Computed values

- GeIr₂Mg₄Si (P6̄m2): PBEsol E_form -0.53 eV atom⁻¹
- HfZr4Ti2N7 (R3m): SevenNet-l3i5 (machine-learned potential) E_form -1.71 eV atom⁻¹
- BiBrO₂Sn (Fmm2): HSE06 E_form -1.18 eV atom⁻¹
- In₂Te (C2/m): rMS-RPBEl (remark: doubtful: it includes the strain energy of another functional's geometry) E_form -0.15 eV atom⁻¹; vs experiment: In2Te (phase not stated): formation enthalpy = -19 kcal/mol, or -0.275 eV/atom (298 K)
- Bi₂Ca₆Pd (P6̄2m): BEEF-vdW (remark: doubtful: it includes the strain energy of another functional's geometry) E_form -0.63 eV atom⁻¹
- CCuNb₂ MAX phase: N12 (remark: doubtful: it includes the strain energy of another functional's geometry) E_form -0.26 eV atom⁻¹
- MgPtZr₂ (P4mm): mBEEF (remark: doubtful: it includes the strain energy of another functional's geometry) E_form -0.60 eV atom⁻¹
- PTeY₂ (R3m): HSE06 E_form -1.77 eV atom⁻¹
- Co₄HfIn₄Ni₄Zr₃ (P4̄3m): SevenNet-l3i5 (machine-learned potential) E_form -0.36 eV atom⁻¹
- Ag₅BaMg₅Sr (Pmmm): SevenNet-0 (machine-learned potential) E_form -0.25 eV atom⁻¹
- SeTeZn₂ (I4̄2d): SG4 E_form -0.48 eV atom⁻¹
- Sc4TiIn5 (P4/mmm): PET-OMat-S (machine-learned potential) E_form -0.38 eV atom⁻¹